{"compound": "gas-phase dissociative electron attachment e⁻ + SiCl3(NHMe) → SiCl3 + NHMe⁻", "method": "ωB97M-V//ωB97X-D3(BJ)", "remark": "not checked against measurements", "thermodynamic threshold energy at 0 K [eV]": 4.11}
{"compound": "the gas-phase dissociative ionization e⁻ + CHF2Cl → CHF2⁺ + Cl + 2 e⁻", "method": "B2GP-PLYP-D3(BJ)//ωB97X-D3(BJ)", "remark": "this method's mean absolute error is over its lab check's limit", "thermodynamic threshold energy at 0 K [eV]": 12.24}
{"compound": "the gas-phase dissociative ionization e⁻ + SiH3O → SiH3⁺ + O + 2 e⁻", "system": "parent molecule: siloxy radical", "method": "PBE0-D3(BJ)//ωB97X-D3(BJ)", "remark": "not checked against measurements", "thermodynamic threshold energy at 0 K [eV]": 12.70}
{"compound": "the gas-phase dissociative electron attachment e⁻ + SnH(NH2) → SnH + NH2⁻", "method": "r²SCAN-D4//ωB97X-D3(BJ)", "remark": "not checked against measurements", "thermodynamic threshold energy at 0 K [eV]": 2.54}
{"compound": "the gas-phase dissociative ionization e⁻ + TeH(OMe) → TeH⁺ + OCH3 + 2 e⁻", "method": "B2GP-PLYP-D3(BJ)//ωB97X-D3(BJ)", "remark": "not checked against measurements", "thermodynamic threshold energy at 0 K [eV]": 10.98}
{"compound": "electron-impact fragmentation of CrOF gas into the cation CrO⁺ and the atomic anion F⁻", "method": "PBE0-D3(BJ)//ωB97X-D3(BJ)", "remark": "not checked against measurements", "thermodynamic threshold energy at 0 K [eV]": 10.44}
{"compound": "gas-phase dissociative electron attachment e⁻ + GeH3(NEt2) → GeH3 + NEt2⁻", "method": "r²SCAN-D4//ωB97X-D3(BJ)", "remark": "not checked against measurements", "thermodynamic threshold energy at 0 K [eV]": 2.05}
{"compound": "gas-phase DEA reaction SiHFI2 + e⁻ → SiHFI + I⁻", "method": "B2GP-PLYP-D3(BJ)//ωB97X-D3(BJ)", "remark": "not checked against measurements", "thermodynamic threshold energy at 0 K [eV]": 0.22}